First-principles data

Within PET-OMat-S (machine-learned potential), HfWN2 (space group P-3m1) (remark: without LO-TO splitting) is found to have a top zone-centre optical mode of 509 cm⁻¹. GaAl3O6 (space group Cm) (+2% biaxial strain in the (100) plane) was studied in PBE, where its E<sub>strain</sub> equals 6.548 meV per atom and its average in-plane stress (tensile positive) equals 5.324 GPa. Within PET-OMat-S (machine-learned potential), Si<sub>7</sub>C<sub>3</sub>Ge<sub>4</sub> (space group R3m) (remark: without LO-TO splitting) is found to have a top zone-centre optical mode of 785 cm⁻¹. NbW<sub>3</sub>Se<sub>5</sub>Te<sub>3</sub> (space group P3m1) was studied in LAK (remark: doubtful: it includes the strain energy of another functional's geometry), where its ΔH<sub>f</sub> equals -0.3 eV per atom. Within RPBE, CSi<sub>3</sub> (space group Imm2) is found to have a density of states within about 0.2 eV of the Fermi energy of 0.110 states/eV per atom. Within r2SCAN, Sr2CoBi2O6 (space group Cmmm) is found to have a calculated band gap on the k-point mesh, which may exceed the true gap (0 if below 0.1 eV) of 0.00 eV. Nb<sub>3</sub>HfO<sub>8</sub> (space group C2/m) was studied in PBEsol, where its volume equals 12 Å3/atom. Within r2SCAN+D4, GaInSSe (space group P-6m2) ((0001) in-plane biaxial strain of -0.75%) is found to have an E<sub>strain</sub> of 0.987 meV per atom and an average in-plane stress (tensile positive) of -0.838 GPa. Within r2SCAN, V<sub>2</sub>Ti<sub>3</sub>C<sub>2</sub>N<sub>3</sub> (space group R3m) ([0001]–[1-100] shear strain: +5.4%) is found to have a density of states within about 0.2 eV of the Fermi energy of 0.433 states/eV per atom, an E<sub>strain</sub> of 18.69 meV per atom and a shearing stress of 11.92 GPa. PtSSe (space group P3m1) (P3m1 configuration, 20% heteroatomic pairs) was studied in r2SCAN, where its calculated VBM–CBM gap equals 0.0 eV. Within HSE03, ScAlO3 (space group R3c) is found to have a calculated VBM–CBM gap of 6.4 eV. Within HSE06@PBE, ZnBaF<sub>4</sub> (space group R-3m) is found to have a calculated E<sub>g</sub>^dir of 6.531 eV. Within PBEsol, SnGeSi<sub>2</sub>O<sub>8</sub> (space group Pm) is found to have an electron effective mass m* of 0.33 m₀. CdPbH4 (space group P4/mmm) (at 2 GPa) was studied in WC, where its density of states within about 0.2 eV of the Fermi energy equals 0.124 states/eV per atom. WMo<sub>2</sub>HfN<sub>2</sub> (space group P4mm) was studied in PW91, where its density of states within about 0.2 eV of the Fermi energy equals 0.392 states/eV per atom. Within PBE0@PBE, Sn<sub>2</sub>S<sub>3</sub>Se (space group P3m1) (under 1 GPa pressure) is found to have a calculated VBM–CBM gap of 1.9 eV. NiCoC2 (space group P4/mmm) (on the lattice of CoNiB2) was studied in r2SCAN, where its density of states within about 0.2 eV of the Fermi energy equals 0.461 states/eV per atom, its mean carrier speed at the Fermi energy equals 5.666 10⁵ m/s, its spin polarisation near the Fermi level equals -3.62 % and its maximum spin magnetic moment on a single atom equals 0.862 μB. In the lab, Y2O3 (Ia-3) shows a band gap of 5.7 eV. A-type Y2O3 (space group P-3m1) was studied in AM05, where its calculated VBM–CBM gap equals 4.1 eV. Within LDA, WMo<sub>3</sub>Se<sub>8</sub> (space group Pmm2) ((010) in-plane biaxial strain of -1.5%) is found to have a calculated E<sub>g</sub>^dir of 0.909 eV. Within PBE, CaS<sub>3</sub> (space group Pmm2) (under 2 GPa pressure) (remark: doubtful) is found to have a density of states within about 0.2 eV of the Fermi energy of 0.162 states/eV per atom. Within LDA, Zn<sub>4</sub>S<sub>3</sub>Se (space group P3m1) ((11-20) in-plane biaxial strain of +1.5%, no out-of-plane cell relaxation) is found to have a calculated VBM–CBM gap of 1.2 eV. Cd2ZnTe3 (space group I-4m2) (-3% biaxial strain in the (001) plane, other dimensions held) was studied in MACE-MPA-0 (machine-learned potential), where its E<sub>strain</sub> equals 16.39 meV per atom and its average in-plane stress (tensile positive) equals -2.745 GPa. Hf<sub>4</sub>SiC (space group Imma) was studied in rev-vdW-DF2 (remark: doubtful: it includes the strain energy of another functional's geometry), where its ΔH<sub>f</sub> equals -0.4 eV per atom. NiCoPd<sub>2</sub>Ge<sub>2</sub>Si<sub>2</sub> (space group Pm) was studied in revPBE, where its calculated VBM–CBM gap equals 0.0 eV.